Computed values

[DFT (LDA)] MgLu2SnO6 (magnesium lutetium tin oxide) (R-3): lowest optical phonon at the zone centre (negative if imaginary) = 125.0 cm⁻¹, mean electronic relative permittivity = 4.089, long-wavelength refractive index (mean over directions) = 2.022, birefringence (extraordinary less ordinary index) = -0.010
[HSE12] intermetallic La2PtNiZn4 (Amm2), lattice parameters set to La2PtAuZn4 values: density of states within about 0.2 eV of the Fermi level = 0.421 states/eV per atom
[DFT-r2SCAN] ordered BeS0.2Te0.8 (R3m): theoretical smallest direct gap = 2.326 eV
[DFT-HSE06] Mg5Pd (P-62m): volume = 20 Å³/atom